Calculated properties

Crystal & Space group & System & Method & Remark & Result & experiment \\
\hline
Na5AgAs2S8 & Pm & - & r2SCAN meta-GGA & - & lattice constant a 6.812 Å; lattice constant b 8.094 Å; lattice constant c 7.467 Å; density 2.538 g/cm³; mean distance to the nearest neighbour 2.361 Å; β of the conventional cell 91.04 ° & - \\
Ba4SbTe2I & Fmmm & - & mBJ & - & calculated band gap 1.15 eV & - \\
La3Hg3Bi4 & I-43d & - & MACE-MPA-0 (machine-learned potential) & - & shear modulus (Hill average) 13.55 GPa; Young's modulus (Hill average) 37.20 GPa; elastic constant C11 63.01 GPa; elastic constant C12 41.77 GPa; elastic constant C44 15.94 GPa; Poisson's ratio (Hill average) 0.373 & - \\
bismuth oxytelluride (Bi2O2Te) & I4/mmm & +1% strain applied along the [110] axis & r2SCAN meta-GGA & - & volume 20.5 Å³ per atom & - \\
Ba5Sb2OSe & P4/mmm & - & r2SCAN+D4 & - & onset of strong absorption (10 per μm) 1.797 eV; reflectance at 589 nm 29.95 %; refractive index at 589 nm 3.186; extinction coefficient at 589 nm 0.820; refractive index at 193 nm 1.379; extinction coefficient at 193 nm 1.746 & - \\
Pd3Pt9Al4 & Amm2 & - & r2SCAN meta-GGA & - & lattice constant a 7.892 Å; lattice constant b 7.730 Å; lattice constant c 7.704 Å; density 15.43 g/cm³; mean distance to the nearest neighbour 2.601 Å & - \\
Sn2SeTe & Pmn2_1 & +2.4% strain applied along the [100] axis & r2SCAN meta-GGA & - & electron effective mass 0.22 electron masses & - \\
TaW6Co & P4/mmm & - & SevenNet-0 (machine-learned potential) & - & volume 15.8 Å³ per atom & - \\
PtCo4 & I4/m & - & PET-OMat-S (machine-learned potential) & - & volume 11.9 Å³ per atom & - \\
Hf3ScGe4Sb4 & Fmm2 & - & r2SCAN meta-GGA & - & volume 20.8 Å³ per atom & - \\
Fe3GaGe2 & P6/mmm & - & rMS-RPBEl & doubtful: it includes the strain energy of another functional's geometry & formation energy -0.21 eV per atom & - \\
SrIrRhO6 & P-31m & - & DFT (PBEsol) & - & lattice constant a 5.249 Å; lattice constant c 10.30 Å; density 6.471 g/cm³; mean distance to the nearest neighbour 2.006 Å & - \\
NiPtAgCuGa4 & Pmm2 & in the unit cell of NiPtAgCuAl4 & r2SCAN meta-GGA & - & calculated band gap 0.00 eV & - \\
La2NiCu & Amm2 & - & DFT (PBEsol) & - & formation energy -0.20 eV per atom & - \\
Ta2TiSi2C5 & P3m1 & P3m1 configuration, 40% heteroatomic pairs & OFR2 & doubtful: it includes the strain energy of another functional's geometry & energy relative to the P3m1 order with 20% unlike pairs 38.08 meV/atom & - \\
Sc2S2Te & Immm & - & r2SCAN meta-GGA & - & formation energy -1.94 eV per atom & - \\
CoPt & Pmma & at 20 GPa & DFT (PBEsol) & - & magnetic moment 1.12 μB per atom & CoPt (CuAu type, P4/mmm) at ambient pressure: saturation moment per atom 1 μB (0 K, ordered state) \\
CuCd2InS4 & Cm & - & r2SCAN meta-GGA & - & onset of strong absorption (10 per μm) 2.460 eV; reflectance at 589 nm 21.20 %; refractive index at 589 nm 2.673; extinction coefficient at 589 nm 0.278; refractive index at 193 nm 2.241; extinction coefficient at 193 nm 1.450 & - \\
GdPdSn & P-62m & in the unit cell of GdPdAl & HISS & - & calculated band gap 0.00 eV & - \\
PbNiBiF & P4/nmm & - & OFR2 & - & density of states within about 0.2 eV of the Fermi level 0.640 states/eV per atom & - \\
Ti2Si5C5Sn2 & R3m & - & rMS-RPBEl & - & density of states within about 0.4 eV of the Fermi level 0.355 states/eV per atom; spin polarisation near the Fermi level 14.48 %; largest spin moment on one atom 0.269 μB & - \\
ZrPtO4 & I41md & - & TM & - & hole mass (harmonic mean over directions) 1.576 m_e & - \\
Be2Zn3Se3Te2 & R3m & - & SevenNet-0 (machine-learned potential) & - & volume 23.2 Å³ per atom & - \\
Ti3Pt2NiSi3 & P3m1 & +2% uniaxial strain along [11-20] & r2SCAN meta-GGA & doubtful & electron effective mass 2.13 electron masses & - \\
Pb2SSe & - & free-standing 2D crystal & DFT (PBEsol) & - & mean distance to the nearest neighbour 2.722 Å; height between the outermost atoms 2.773 Å; lattice constant a 4.249 Å; lattice constant b 4.256 Å; mean distance from the Pb site to its 3 nearest neighbours 2.882 Å & - \\
LuFeGe2 & Cmcm & - & DFT (PBEsol) & - & volume 16.9 Å³ per atom & - \\
Sr2Sc2O5 & P4/mmm & - & DFT-LDA & doubtful: it includes the strain energy of another functional's geometry & formation energy -3.50 eV per atom & - \\
Zr2HfPdSi4 & Pm & +2.4% strain applied along the [100] axis & r2SCAN meta-GGA & - & density of states within about 0.2 eV of the Fermi level 0.415 states/eV per atom; energy relative to the unstrained cell 2.060 meV/atom; uniaxial stress, positive in tension 1.162 GPa & - \\
C6H16B2Cl4N2 & P-1 & under biaxial strain of +1.5% in the (001) plane & DFT-LDA & - & calculated smallest direct gap 5.990 eV & - \\
B3P2As & Pmm2 & at 16 GPa & evGW@r2SCAN & - & calculated band gap 1.86 eV & - \\
Na5CuO2Te & P4/mmm & shear strain of +2.4% between the [100] and [001] directions & mBJ & - & electron effective mass 0.84 electron masses & - \\
Au4Ga3Bi3 & P3m1 & under biaxial strain of -0.5% in the (0001) plane & DFT (PBEsol) & - & calculated band gap 0.00 eV & - \\